First-principles data

formula  system  theory  remark  result
gaseous SiHF2Br  name: bromodifluorosilane  r2SCAN-D4//ωB97X-D3(BJ)  not checked against measurements  AEA 0.29 eV; negative-ion vertical detachment energy 2.54 eV
gaseous SiCl2(OPh)  name: dichloro(phenoxo)silicon  ωB97M-V//ωB97X-D3(BJ)  not checked against measurements  AEA 2.91 eV
gaseous Ir(C5Me5)(CO)2  name: dicarbonyl(pentamethylcyclopentadienyl)iridium  B2GP-PLYP-D3(BJ)//ωB97X-D3(BJ)  not checked against measurements; the ion is at best metastable; a dipole-bound anion wouldn't show in this basis  AEA 0.13 eV
gaseous Ir(acac)  name: (acetylacetonato)iridium  r2SCAN-D4//ωB97X-D3(BJ)  not checked against measurements; a ground state's spin is unsure  AEA 0.74 eV
gaseous C6HF5  name: pentafluorobenzene  PBE0-D3(BJ)//ωB97X-D3(BJ)  this method's mean absolute error is over its lab check's limit  AEA 0.25 eV
gaseous BMe3(OH2)  name: aquatrimethylboron  CCSD(T)//ωB97X-D3(BJ)  not checked against measurements; the ion is at best metastable; a dipole-bound anion wouldn't show in this basis  adiabatic electron affinity for forming the anion as weakly bound fragments -0.60 eV
gaseous SiHBr3  name: tribromosilane  B2GP-PLYP-D3(BJ)//ωB97X-D3(BJ)  not checked against measurements  AEA 0.90 eV; negative-ion vertical detachment energy 2.69 eV
gaseous iPrCp  name: isopropylcyclopentadienyl radical  ωB97M-V//ωB97X-D3(BJ)  -  AEA 1.71 eV